Calculated properties

- Pm-3m HoHg(100) on P4/nmm WO3(001): r²SCAN+rVV10 with HSE06 band edges (remark: this method failed a lab check: a barrier's change between two metals on one substrate; 4f levels left out) barrier height Φ_Bn -1.03 eV, barrier height Φ_Bp 2.70 eV
- Fm-3m PbSe(100) on Fm-3m BaS(100): r²SCAN+rVV10 work of separation 0.779 J m-2, minimum distance across the interface d_min 3.11 Å, interfacial dipole 1.31 eV
- IrO2(110)/BaSnO3(100) interface: r²SCAN+rVV10 with HSE06 band edges (remark: this method failed a lab check: a barrier's change between two metals on one substrate) barrier height Φ_Bn 0.296 eV, barrier height Φ_Bp 2.29 eV
- Cu(100)/SrBi2Ta2O9(100): r²SCAN+rVV10 minimum distance across the interface d_min 1.92 Å, interfacial dipole -1.01 eV
- In6S7(001) on a TlSbTe2(0001) substrate: r²SCAN+rVV10 with HSE06 band edges valence-band edge of In6S7 above that of TlSbTe2 -0.757 eV, conduction-band edge of In6S7 above that of TlSbTe2 -0.163 eV
- InGa2N3 [Cmc21], (110) facet: r²SCAN+rVV10 surface energy σ 2.00 J m-2
- Fm-3m CdO(100) on R-3m BaGeF6(01-12): r²SCAN+rVV10 work of separation 0.461 J m-2, minimum distance across the interface d_min 2.22 Å, interfacial dipole -0.506 eV
- Mg2CdSe3 [Cc]: r2SCAN enthalpy of formation -1.23 eV per atom
- cubic PbTiO3(110) on a CuGaS2(101) substrate: r²SCAN+rVV10 with HSE06 band edges valence-band edge of PbTiO3 above that of CuGaS2 -1.43 eV, conduction-band edge of PbTiO3 above that of CuGaS2 -0.911 eV
- F-43m InAs(110) on Fm-3m Rb2PbCl6(110): r²SCAN+rVV10 with HSE06 band edges valence-band edge of InAs above that of Rb2PbCl6 2.14 eV, conduction-band edge of InAs above that of Rb2PbCl6 0.151 eV
- Pm-3m NbIr3(100) on P63mc InN(10-10): r²SCAN+rVV10 minimum distance across the interface d_min 1.98 Å, interfacial dipole 0.549 eV
- Pt(001) on CaZrO3(001) (orthorhombic perovskite structure): r²SCAN+rVV10 equilibrium interface separation d_eq 1.94 Å
- MgHgSe2 [I-42d]: HSE06 calculated minimum direct band gap 1.65 eV, calculated fundamental gap including spin–orbit effects 1.54 eV
- Al(111) on S-ended Ti2SC(0001) (211 MAX structure): r²SCAN+rVV10 work of separation 1.62 J m-2, W_ad (capped at 2γ_metal) 1.62 J m-2, Young's contact angle 55.1 degrees, equilibrium interface separation d_eq 2.16 Å
- Fe3Si(100)/ZnGa2O4(100): r²SCAN+rVV10 minimum distance across the interface d_min 1.92 Å, interfacial dipole -1.38 eV
- TiTe2(0001)/Ag2BaSnSe4(001): r²SCAN+rVV10 (remark: this method failed a lab check: work of separation) work of separation 0.261 J m-2
- Ta(110)/YB2(10-11): r²SCAN+rVV10 work of separation 3.60 J m-2, minimum distance across the interface d_min 2.37 Å, contact potential difference Φ(Ta) − Φ(YB2) 1.61 eV
- CdBr2/BiITe bilayer: HSE06 with r²SCAN's spin-orbit shift calculated E_g(BiITe) 1.17 eV, calculated E_g(CdBr2) 4.38 eV
- Cu2CdSnS4(001) on a Si(110) substrate, lattice match 2: r²SCAN+rVV10 with HSE06 band edges valence-band edge of Cu2CdSnS4 above that of Si -0.0337 eV, conduction-band edge of Cu2CdSnS4 above that of Si -0.0794 eV
- Nb(110)/BeO(10-10), lattice match 2: r²SCAN+rVV10 minimum distance across the interface d_min 2.38 Å, interfacial dipole 1.21 eV
- Ti3Mg on top of amorphous ZrO2: r²SCAN with HSE06 band edges (remark: a learned potential made the glass; doubtful) barrier height Φ_Bp 4.30 eV
- GeSb2Te4(0001) on a MgAl2C2(0001) substrate: r²SCAN+rVV10 with HSE06 band edges valence-band edge of GeSb2Te4 above that of MgAl2C2 0.264 eV, conduction-band edge of GeSb2Te4 above that of MgAl2C2 -2.03 eV
- AlSb/GaP0.1875Sb0.8125 on GaSb(001): HSE06 + spin-orbit coupling conduction-band edge of GaP0.1875Sb0.8125 above that of AlSb -0.594 eV, valence-band edge of AlSb above that of GaP0.1875Sb0.8125 -0.400 eV, calculated E_g(AlSb) 1.46 eV, calculated E_g(GaP0.1875Sb0.8125) 0.463 eV
- Sr4P2O(101)/Li2Te(111): r²SCAN+rVV10 work of separation 0.737 J m-2, minimum distance across the interface d_min 2.43 Å, interfacial dipole -0.455 eV